α-cristobalite SiO2(101) at a hydroxyl coverage of 4.9 nm⁻² (one OH per silanol Si), reaction O-InMe2* + N2O → O-InMe(OMe)* + N2 (oxidant's insertion; following O-H* + InMe3 → O-InMe2* + CH4; the grafted In is bonded to one O and one OH of the surface), slab area 1.63 nm² per cell; r²SCAN+rVV10; E_HOMO (slab, vs. vacuum, after reaction, any gas product removed) -6.48 eV; vacuum-aligned lowest empty level of the slab after reaction and purge of any gaseous product -1.55 eV; difference in surface-normal dipole per cell, reacted surface without any gaseous product minus the step's starting surface (positive towards the vacuum) 0.11 e Å
H-terminated Si(111) (one H per surface Si atom), etch step (*Si)3SiBr + HCl(g) → (*Si)2SiBrCl + *SiH (HCl breaking the Si-Si back bond), supercell cross-section 1.15 nm²; r²SCAN+rVV10 (remark: its k-points omit Γ, so the gap may be too wide); E_HOMO (slab, before reaction, vs. vacuum) -5.25 eV; position of the slab's lowest empty level prior to reaction, with the vacuum level set to zero -3.82 eV